Computed values

QSGW gives scandium oxysulfide [#164] (uniaxially strained by -4.5% along [0001]) a calculated E<sub>g</sub> of 4.79 eV.
PBEsol gives half-Heusler HfIrSb [#216] a calculated E<sub>g</sub> of 1.08 eV.
TASK gives SSe<sub>2</sub>Sn<sub>5</sub>Te<sub>2</sub> [#166] a calculated E<sub>g</sub> of 0.20 eV.
HSE06 gives Ruddlesden-Popper Ba<sub>2</sub>O<sub>4</sub>Zr [#139] (+6.75% shear deformation between [110] and [001]) a calculated E<sub>g</sub> of 4.60 eV.